Computed values

Calculations on neutral $\mathrm{Mg_{Ni}}$ in Ni$_{3}$Mg$_{2}$Si Laves phase (24-atom cell, chemical potentials of the pure elements) with SCAN (remark: doubtful: it includes the strain energy of another functional's geometry) yield a formation energy of 1.56 eV.
Calculations on Nb2WSi2 [P4/mbm] with DFT-HSE06 yield a formation energy of -0.58 eV per atom.
Calculations on a (110)-oriented surface of RbCs$_{2}$AsF$_{6}$ [Fm-3m] (13.3 Å slab) with HISS+SOC yield an ionization potential of 6.61 eV.
With LAK, we obtain for RhSb3Se8 [R-3m] (remark: doubtful: it includes the strain energy of another functional's geometry) a formation energy of -0.18 eV per atom.
Calculations on Ca$_{3}$Ba$_{3}$As$_{4}$P$_{2}$ [R32] with DFT-HSE06 yield a shear modulus (Hill average) of 26.29 GPa, a Young's modulus (Hill average) of 65.55 GPa, an energy of mixing from BaCaAs2 and BaCaP2 in the P-6m2 structure of 8.101 meV/atom, a Poisson's ratio (Hill average) of 0.247, a longitudinal speed of sound in a polycrystal of 4.403 km/s and a transverse speed of sound in a polycrystal of 2.553 km/s.
With WC, we obtain for $\mathrm{Ga_{Zn}}$ in yttrium zinc oxide Y$_{2}$ZnO$_{4}$ [C2/m] (1 of 4 replaced) a net spin moment of the cell of 0.999 μB and a largest spin moment on one atom of 0.296 μB.
With PET-OMat-S (machine-learned potential), we obtain for the strontium chromium molybdenum oxide Sr$_{4}$CrMoO$_{8}$ [Cmmm] a highest zone-centre vibration of the computed cell of 859.3 cm⁻¹ and an energy of mixing from Sr2MoO4 and Sr2CrO4 in the I4/mmm structure of -81.78 meV/atom.
Calculations on a (101)-oriented film of intermetallic FePt$_{4}$Pd (thickness ≈ 11 Å) with DFT-PBEsol yield a net magnetic moment of 0.63 μB per atom.
With HSE06+D3(BJ), we obtain for Sn$_{3}$Ti$_{2}$S$_{4}$Se$_{6}$ [P1] a computed widest gap near the Fermi level of 0.786 eV and a computed gap between filled and empty levels of 0.786 eV.
Calculations on neutral $\mathrm{Al_{i}}$ in Al$_{3}$Ga$_{3}$PAs$_{5}$ [Pm] (24-atom cell, chemical potentials of the pure elements) with PBEsol+D3 (remark: doubtful: it includes the strain energy of another functional's geometry) yield a formation energy of 2.42 eV.
With DFT-HSE06, we obtain for Si substituting for Ge in NaGaGeS4 [I-4] (1 in 4) a computed widest gap near the Fermi level of 4.064 eV and a computed gap between filled and empty levels of 4.064 eV.
Calculations on HfTl$_{2}$Cl$_{4}$IBr [Cm] with DFT-r2SCAN yield a volume of 31.7 Å³ per atom.
With DFT-HSE06, we obtain for the (100) surface of Ti2Ga5 [P4/mbm] (9.0 Å film) a density of states within about 0.2 eV of the Fermi level of 0.517 states/eV per atom.
With DFT-PBEsol, we obtain for $\mathrm{Ga_{Al}}$ (next to 11 Mo and 1 Nb) in intermetallic NbMo$_{11}$Al$_{4}$ [Amm2] (1 of 8 replaced) a density of states within about 0.4 eV of the Fermi level of 0.417 states/eV per atom.
With DFT-PBEsol, we obtain for ScHf4Rh5 [P4/mmm] a computed band gap of 0.00 eV.
Calculations on $\mathrm{Ni_{Ca}}$ in K2NiF4-type Ca$_{2}$SiO$_{4}$ (doped with 25% nickel) with DFT-PBEsol yield a net spin moment of the cell of 2 μB and a largest spin moment on one atom of 1.437 μB.